compound	system	functional	remark	thermodynamic threshold (T = 0 K) [eV]
electron-induced heterolytic cleavage RuOBr$_4$ → RuOBr$_3$⁺ + Br⁻ in the gas phase	-	ωB97M-V//ωB97X-D3(BJ)	not checked against measurements	7.22
gas-phase dissociative ionization e⁻ + Hdmae → (CH3)2NCHCH2OH + H⁺ + 2 e⁻	parent molecule: 2-dimethylaminoethanol	CCSD(T)//ωB97X-D3(BJ)	-	17.52
gas-phase dissociative ionization e⁻ + BBr3(NCMe) → BBr2(NCMe) + Br⁺ + 2 e⁻	NCMe: acetonitrile	CCSD(T)//ωB97X-D3(BJ)	not checked against measurements	14.68
the gas-phase dissociative electron attachment e⁻ + SiPhF3 → SiPhF2 + F⁻	-	r2SCAN-D4//ωB97X-D3(BJ)	not checked against measurements	3.54
gas-phase dissociative ionization e⁻ + BHMe → BMe + H⁺ + 2 e⁻	-	PBE0-D3(BJ)//ωB97X-D3(BJ)	not checked against measurements	16.95
the gas-phase dissociative ionization e⁻ + In(EtCp)Me2 → In(EtCp)Me⁺ + CH3 + 2 e⁻	-	B2GP-PLYP-D3(BJ)//ωB97X-D3(BJ)	not checked against measurements	8.14
the gas-phase dissociative ionization e⁻ + SnH2(NH2) → SnH(NH2) + H⁺ + 2 e⁻	-	CCSD(T)//ωB97X-D3(BJ)	not checked against measurements	15.04
gas-phase dissociative electron attachment e⁻ + Mo(NtBu)2Me → Mo(NtBu)2 + CH3⁻	-	ωB97M-V//ωB97X-D3(BJ)	not checked against measurements; a ground state's spin is unsure	2.90